According to DFT (PBEsol), CsKNaP (#164) has an enthalpy of formation of -0.27 eV atom⁻¹.
According to DFT (PBEsol), KNbS3 (Amm2) has an enthalpy of formation of -1.02 eV atom⁻¹.
At the OFR2 level, AgAuCu3In (#164) (P-3m1-type order, 0% pairs of dissimilar atoms) (remark: doubtful: it includes the strain energy of another functional's geometry) shows an enthalpy of formation of 0.02 eV atom⁻¹.
At the vdW-DF-C09 level, Fe7Pd (#47) (remark: doubtful: it includes the strain energy of another functional's geometry) shows an enthalpy of formation of 0.07 eV atom⁻¹.
According to mBEEF, Ca4Ti3O10 (#139) has an enthalpy of formation of -3.38 eV atom⁻¹. In the lab, Ca4Ti3O10 (Pbca) shows a formation enthalpy of -5671.7 kJ/mol (298 K).
According to AM05, MoTi5ZrN7 (R3m) (remark: doubtful: it includes the strain energy of another functional's geometry) has an enthalpy of formation of -1.59 eV atom⁻¹.
At the hybrid DFT (HSE06) level, Rh2ZnNiBi8 (#139) shows an enthalpy of formation of -0.13 eV atom⁻¹.
According to DFT (PBEsol), Co3Cu (#59) has an enthalpy of formation of 0.11 eV atom⁻¹.
At the MACE-MPA-0 (machine-learned potential) level, In4Al2NAs5 (#6) shows an enthalpy of formation of -0.20 eV atom⁻¹.
At the MACE-MPA-0 (machine-learned potential) level, Fe5Co2 (#12) shows an enthalpy of formation of -0.02 eV atom⁻¹.
At the revTPSS level, In4Al2N3Sb3 (#156) (remark: doubtful: it includes the strain energy of another functional's geometry) shows an enthalpy of formation of 0.02 eV atom⁻¹.
At the hybrid DFT (HSE06) level, Zn3MgO (#221) shows an enthalpy of formation of -0.08 eV atom⁻¹.
At the DFT (LDA) level, TiNbTe (P4/nmm) (remark: doubtful: it includes the strain energy of another functional's geometry) shows an enthalpy of formation of -0.45 eV atom⁻¹.
According to RPA@PBEsol, Fe2SnSi (#123) (remark: doubtful: it includes the strain energy of another functional's geometry) has an enthalpy of formation of 0.05 eV atom⁻¹.
At the hybrid DFT (HSE06) level, Fe3RhPt2 (#156) shows an enthalpy of formation of -0.11 eV atom⁻¹.
According to r2SCAN+D4, C12H24As2Te2 (#2) (remark: doubtful: it includes the strain energy of another functional's geometry) has an enthalpy of formation of -0.04 eV atom⁻¹.